Simulation summary

| Formula | Space group | System | Method | Remark | Substitutional energy [eV] |
|---|---|---|---|---|---|
| MgIr2In | Fm-3m | Cd_Mg, 1-in-8 replacement | GGA-PBEsol | - | 1.19 |
| Ba3SiO5 | I4/mcm | Na substituting for Ba (10-fold site), 1 in 12 | MACE-MPA-0 (machine-learned potential) | - | 2.86 |
| chalcopyrite CuGaS2 | - | Rh_Cu, 1-in-8 replacement | r²SCAN | - | 1.73 |
| Ba3MnSn2O9 | P-3m1 | Pb_Sn, 1-in-4 replacement | GGA-PBEsol | - | 2.79 |
| chalcopyrite CuGaTe2 | - | Au_Ga, 1-in-8 replacement | GGA-PBEsol | - | 0.92 |
| V4In2CN | P-3m1 | O_C, 1-in-4 replacement | SOGGA | doubtful: it includes the strain energy of another functional's geometry | -1.73 |
| VTe2H | R3m | Ti_V, 1-in-13 replacement | LDA | doubtful: it includes the strain energy of another functional's geometry | -0.78 |
| CdZn6S7 | R3m | I_S (site 4 of 7), 1-in-21 replacement | GGA-PBEsol | - | 2.40 |
| CdHgZn2Te4 | Cm | Ga_Hg, 1-in-4 replacement | r²SCAN | - | 0.38 |
| Hf2Ge | I4/mcm | As_Ge, 1-in-8 replacement | r2SCAN+rVV10 | doubtful: it includes the strain energy of another functional's geometry | -0.62 |
| Cd5Se3Te2 | Cm | S substituting for Te (site 1 of 2), 1 in 6 | HSE | doubtful: it includes the strain energy of another functional's geometry | -0.43 |
| Ga2Te5 | I4/m | Zr_Ga, 1-in-8 replacement | PET-MAD-S 1.6 (machine-learned potential) | - | -0.72 |
| Pd2Si | P31m | Sb_Si (site 2 of 2), 1-in-9 replacement | PET-MAD-S 1.6 (machine-learned potential) | - | 0.85 |
| Ir3Co4Ag | P2/m | Fe substituting for Co (site 1 of 3), 1 in 16 | MACE-MPA-0 (machine-learned potential) | - | -0.23 |
| Sr2HgO2Br2 | C2/m | Zn_Hg, 1-in-4 replacement | HSE | - | -1.53 |
| KTlTe5 | Cm | Hg_Tl, 1-in-4 replacement | GGA-PBEsol | - | 0.76 |